transition-state theory on CCSD(T)//PBE0-D3(BJ) predicts that the gas-phase reaction TeH(nPr) → Te + C3H8 (remark: not checked against measurements; the products need a change of spin) has a log10(k∞/s⁻¹) at 200 °C of -4.8, a log10(k∞/s⁻¹) at 300 °C of -1.6 and a log10(k∞/s⁻¹) at 400 °C of 0.6.
transition-state theory on PBE0-D3(BJ) predicts that the gas-phase reaction P(NEt2)3 → P(NHEt)(NEt2)2 + C2H4 (remark: not checked against measurements) has a log10(k∞/s⁻¹) at 200 °C of -18.1, a log10(k∞/s⁻¹) at 300 °C of -12.5 and a log10(k∞/s⁻¹) at 400 °C of -8.7.
transition-state theory on r2SCAN-D4//PBE0-D3(BJ) gives the gas-phase reaction Se(tBu)2 → SeH(tBu) + Me2C=CH2 (remark: not checked against measurements) a log10(k∞/s⁻¹) at 200 °C of -5.6, a log10(k∞/s⁻¹) at 300 °C of -2.1 and a log10(k∞/s⁻¹) at 400 °C of 0.4.
transition-state theory on PBE0-D3(BJ) gives the gas-phase reaction SiF3(NMe2) → SiHF3 + MeN=CH2 (remark: not checked against measurements) a log10(k∞/s⁻¹) at 200 °C of -22.4, a log10(k∞/s⁻¹) at 300 °C of -16.2 and a log10(k∞/s⁻¹) at 400 °C of -11.8.
transition-state theory on CCSD(T)//PBE0-D3(BJ) predicts that the gas-phase reaction ZnCl(NHiPr) → ZnHCl + HN=CMe2 (remark: not checked against measurements) has a log10(k∞/s⁻¹) at 200 °C of -5.0, a log10(k∞/s⁻¹) at 300 °C of -1.8 and a log10(k∞/s⁻¹) at 400 °C of 0.4.
transition-state theory on r2SCAN-D4//PBE0-D3(BJ) predicts that the gas-phase reaction Al(NEtMe)3 → AlH(NEtMe)2 + MeN=CHMe (remark: not checked against measurements; the saddle lies below the separated products) has a log10(k∞/s⁻¹) at 200 °C of -2.5, a log10(k∞/s⁻¹) at 300 °C of 0.2 and a log10(k∞/s⁻¹) at 400 °C of 2.1.
transition-state theory on ωB97M(2)//PBE0-D3(BJ) predicts that the gas-phase reaction Zr(OMe)3(OtBu) → Zr(OH)(OMe)3 + Me2C=CH2 (remark: not checked against measurements) has a log10(k∞/s⁻¹) at 200 °C of -14.9, a log10(k∞/s⁻¹) at 300 °C of -9.9 and a log10(k∞/s⁻¹) at 400 °C of -6.4.
transition-state theory on PBE0-D3(BJ) gives the gas-phase reaction GaH2(tBu) → GaH3 + Me2C=CH2 (remark: not checked against measurements) a log10(k∞/s⁻¹) at 200 °C of -2.5, a log10(k∞/s⁻¹) at 300 °C of 0.1 and a log10(k∞/s⁻¹) at 400 °C of 1.9.
transition-state theory on CCSD(T)//PBE0-D3(BJ) predicts that the gas-phase reaction Be(OMe)2 → BeH(OMe) + HCHO (remark: not checked against measurements) has a log10(k∞/s⁻¹) at 200 °C of -13.0, a log10(k∞/s⁻¹) at 300 °C of -8.5 and a log10(k∞/s⁻¹) at 400 °C of -5.3.
transition-state theory on ωB97M-V//PBE0-D3(BJ) gives the gas-phase reaction Hf(vinyl)(OMe)3 → HfH(OMe)3 + C2H2 (remark: not checked against measurements) a log10(k∞/s⁻¹) at 200 °C of -9.3, a log10(k∞/s⁻¹) at 300 °C of -5.3 and a log10(k∞/s⁻¹) at 400 °C of -2.5.
transition-state theory on ωB97M(2)//PBE0-D3(BJ) predicts that the gas-phase reaction La(NMe2)3 → LaH(NMe2)2 + MeN=CH2 (remark: not checked against measurements; the saddle lies below the separated products) has a log10(k∞/s⁻¹) at 200 °C of -1.7, a log10(k∞/s⁻¹) at 300 °C of 2.1 and a log10(k∞/s⁻¹) at 400 °C of 4.7.
transition-state theory on PBE0-D3(BJ) predicts that the gas-phase reaction AlH2(NiPr2) → AlH + HNiPr2 (remark: not checked against measurements) has a log10(k∞/s⁻¹) at 200 °C of -15.5, a log10(k∞/s⁻¹) at 300 °C of -10.4 and a log10(k∞/s⁻¹) at 400 °C of -6.9.